Calculated properties

| Crystal | Space group | System | Functional | IP [eV] |
|---|---|---|---|---|
| SnGeO₄ | P2₁/c, no. 14 | (010)-oriented surface, 7.0 Å slab | HSE06@PBE | 9.35 |
| boron nitride (BN) | - | (110)-oriented film, thickness ≈ 8 Å | DFT (PBEsol) | 6.62 |